Simulation summary

With r2SCAN on HSE06 geometries, we obtain for the complex formed by O-site C and a Cu interstitial in sapphire (aluminium oxide) (charge 0, spin 1/2, about C1 symmetry, nucleus: C with 4 Al at 1.90 to 1.99 Å and 1 Cu at 1.91 Å, part of the defect, 1.91 Å from the atom with the most spin) a spin-up minus spin-down electron count in the atom's Voronoi cell of 0.334 electrons.
Calculations on the aqueous conversion of [Sn(NH2OH)2(H2O)2]²⁺ (distorted seesaw, singlet, ligand bound by 2 O on N, protonated at amine N ×2) to [Sn(NH2OH)2(H2O)]²⁺ (trigonal pyramidal, singlet, ligand bound by 2 O on N, protonated at amine N ×2) (balanced by liquid water; ligand, in any protonation state: hydroxylamine) with LC-ωPBE-D3(BJ)/SMD//B3LYP-D4 with no outer waters (remark: not checked against measurements) yield a ΔG° at 25 °C of 0.0 kJ/mol.
With optB88-vdW on rev-vdW-DF2 geometries, we obtain for an ordered monolayer of the sulfonic acid C4H10O3S (R-SO3H → RSO3* + H*, R = butyl, H* on a surface anion) on clean AlN(10-10) surface (packing density 3.24 molecules/nm², 1 per supercell) (remark: not checked against measurements) a reaction energy per molecule relative to the uncoated surface and gas-phase molecules (negative = favorable) of -5.53 eV.
Calculations on a Zn atom (bonded to 3 O and 1 H; to 4 O without the defect; 1.64 Å from the defect) at interstitial H (charge -1; as H on metal; nearest metals Zn at 1.6 Å, Zn at 1.6 Å, In at 2.9 Å, In at 2.9 Å and In at 3.2 Å) in amorphous ternary oxide containing indium and zinc in a mole ratio of 1 to 1 with r²SCAN (remark: such values missed their lab check; a learned potential made the glass; usually not the lowest form at this charge; includes a lasting rearrangement of the glass; the sign means little, as η is near 1) yield a QCC C_Q for Zn-67 of -12.6 MHz and an electric-field-gradient (EFG) asymmetry η of 0.95.
Calculations on the reaction Sn-O + NH3 → Sn-NH2 + H-O of one molecule with one Sn-O bond in ZnSnO3 glass (attack at Sn with 6 O nearest neighbors, breaking a typical 2.04 Å bond to O, which has 2 Sn and 1 Zn neighbors and bond angles of 127° and 128° with that bond) with PBE0-D3(BJ) on r2SCAN+rVV10 geometries (remark: the same calculation in r2SCAN+rVV10 missed its lab check on reaction energies; a learned potential made the glass; other bonds change too; the search is unsure in glasses with a metal; includes a lasting rearrangement of the glass) yield a reaction energy relative to the gas-phase molecule and the pristine glass (negative = exothermic) of 1.09 eV.
With HSE, we obtain for Mg-site Ti in magnesia (MgO) (charge 0, spin 1, about C2h symmetry, nucleus: O with 5 Mg at 2.03 to 2.10 Å and 1 Ti at 2.19 Å, 2.19 Å from the atom with the most spin, mean of 2 alike) an isotropic ¹⁷O HFCC of 1.19 MHz, an anisotropic ¹⁷O hyperfine coupling constant b (A∥ = a + 2b) of 1.63 MHz, a ¹⁷O quadrupolar coupling constant C_Q of -0.22 MHz, an EFG asymmetry (V_xx − V_yy)/V_zz of 0.46, a spin-up minus spin-down electron count in the atom's Voronoi cell of 0.054 electrons and a l = 1 component of the spin population in the atom's PAW sphere of 0.014 electrons.
Calculations on Os diffusion by exchange with a vacancy in wolfram (W) [Pm-3n] (substitutional on the W site, paired with V_W) with PBEsol on r2SCAN geometries (remark: not checked against measurements) yield an activation energy for migration in three dimensions of 3.46 eV, a highest transition-state energy among the impurity hops, referenced to the ground-state impurity–vacancy complex of 3.46 eV and a solute–vacancy binding energy (positive = attractive) of 0.19 eV.
Calculations on the reaction Ni(NMe2)* + F* + Ga(NMe2)3(g) → Ni(NMe2)2* + GaF(NMe2)2(g) at a top Ni atom (originally bonded to 5 F) on (110)-oriented NiF2 surface (simulation cell with a 1.20 nm² cross-section parallel to the surface) with rev-vdW-DF2//r2SCAN+rVV10 (remark: not checked against measurements; its electronic state is in doubt) yield a reaction energy of ligand uptake of 0.25 eV.
With rev-vdW-DF2 on r2SCAN+rVV10 geometries, we obtain for the reaction Si-H + NH3 → Si-NH2 + H2 of one molecule with one Si-H bond in hydrogenated silicon-rich silicon nitride (SRN, a-SiN:H, H atomic fraction 13%) represented by Si52N56H16 (attacked Si[1H, 2N, 1Si] on a typical 1.49 Å bond, leaving H[1Si]) (remark: the same calculation in r2SCAN+rVV10 missed its lab check on reaction energies; the glass is a bond-switching model) a reaction energy ΔE (from the isolated molecule and bare glass, byproduct released as gas, negative if favorable) of -0.49 eV.
With RPBE on r2SCAN geometries, we obtain for a Fe interstitial in molybdenum hemicarbide (Mo2C) [Pbcn] (remark: not checked against measurements) a heat of solution of Fe from bulk iron of 3.74 eV.
With r2SCAN molecular dynamics, we obtain for the recoil ejection of O from the surface of initially clean Al(110) with 8.9 O atoms added per nm² (outward normal impulse on an outermost oxygen atom bound to the surface via 2 aluminum neighbors, 0.90 nm² simulation cell at 0 K) (remark: not checked against measurements) an estimated outward kinetic energy of the ejected O atom after a recoil of 11 eV of 0.11 eV and an estimated outward kinetic energy of the ejected O atom after a recoil of 12.41 eV of 2.14 eV.
Calculations on an In atom (neighbours O at 2.08, 2.13 and 2.26 Å; H at 1.69 Å; nearest metal Ga at 3.37 Å; 1.69 Å from the defect) at an O vacancy with one H 2.7 Å away (charge -1; as H on metal; the missing O was bonded to 2 In and 1 Zn; the metals nearest to the vacant site are Zn at 1.7 Å, In at 1.7 Å, In at 2.3 Å, Zn at 3.2 Å and In at 3.3 Å) in amorphous InGaZnO4 with a low mass density of 5.53 g cm⁻³ with LAK on r2SCAN geometries (remark: such values missed their lab check, which had only other elements; a learned potential made the glass; metals trap two of the electrons, and in HSE06 such forms are almost never as stable as charge +1) yield a ¹¹⁵In NMR quadrupolar coupling parameter C_Q of -584 MHz and an electric-field-gradient (EFG) asymmetry η of 0.55.